DFT results

[r2SCAN] BaNi₂Ge (P6₃/mmc, no. 194), Si dopant on a Ge site, 1 in 8: density of states within about 0.4 eV of the Fermi level = 0.664 states/eV per atom
[r²SCAN+rVV10] orthorhombic CaFeO₃, (1 0 0) face, 7.9 Å film: surface energy = 1.23 J/m²
[HSE06] DyHg (Pm-3m): net magnetic moment = 2.46 μB per atom
[r2SCAN] Ga₂V₂O₇ (C2/m, no. 12): shortest distance between two atoms = 1.719 Å